r2SCAN+rVV10 gives HfSiTe [#129] a surface energy of the most stable facet and termination of 0.22 J m⁻² and a Φ (lowest-energy face, lowest-energy termination) of 4.82 eV.

r2SCAN meta-GGA predicts that MnCo4Ga3 [Pmmm] has a magnetic moment per atom of 0.64 μB per atom.